* Mg3RhPt2In3 (P31m), neutral Pt_Rh center, relative to the pure elements, supercell of 54 atoms: PBEsol E_form -0.35 eV
* Sc3Si2 (P4/mbm), neutral V_Si center, 30-atom host supercell, Sc-rich regime: PET-MAD-S 1.6 (machine-learned potential) E_form 0.72 eV